{"compound": "the reaction AlH2* → AlH* + H* on Al/Ir-terminated IrAl(110)", "method": "harmonic transition-state theory on optB88-vdW//rev-vdW-DF2", "remark": "the same calculation in rev-vdW-DF2 missed its lab check on barriers; a bond is so stretched that an adsorbate may be little more than its pieces", "log10 of the forward rate constant in s⁻¹ at 200 °C": 11.7, "log10 of the forward rate constant in s⁻¹ at 300 °C": 12.0, "log10 of the forward rate constant in s⁻¹ at 400 °C": 12.2}
{"compound": "gaseous Pd(allyl)", "system": "name: (allyl)palladium", "method": "ωB97X-D3(BJ)", "shortest distance from the central palladium atom to a ligand carbon atom [Å]": 2.115, "largest Pd–C separation between centre and ligand [Å]": 2.251}
{"compound": "non-crystalline Al2O3 with 7.2 surface OH groups per square nanometer", "system": "reaction O-H* + SiMe(NMe2)3 → O-SiMe(NMe2)2* + HNMe2 (SiMe(NMe2)3 = tris(dimethylamino)(methyl)silane), 1.11 nm² cell, gas at 10 Pa", "method": "transition-state theory on HSE06-D3(BJ)//r2SCAN+rVV10", "remark": "r2SCAN+rVV10 missed its lab check on sticking probabilities; a higher saddle may lie on the way; one patch of a glass that a learned potential made; the slab has a lower form", "log10 of the site-normalized net reaction rate in s⁻¹ at 150 °C, with competing channels neglected": -3.0, "log10 of the site-normalized net reaction rate in s⁻¹ at 250 °C, with competing channels neglected": -3.5, "log10 of the site-normalized net reaction rate in s⁻¹ at 350 °C, with competing channels neglected": -3.9, "log10 of the site-normalized net reaction rate in s⁻¹ at 450 °C, with competing channels neglected": -4.1}
{"compound": "previously bare (111) facet of bixbyite-phase In2O3 on which O atoms at an areal density of 6.8 nm⁻² have each been replaced with 2 Br", "system": "reaction O(surface) + 2 HBr(g) → 2 Br(surface) + H2O(g), 1.78 nm² cell", "method": "r2SCAN+rVV10", "remark": "not checked against measurements; a rebuilt layer, which a real surface needn't reach", "ΔEr averaged over coverage from 0 to this value [eV]": -1.83, "ΔEr averaged over the coverage interval starting at 5.1 nm⁻² and ending at this coverage [eV]": -1.00}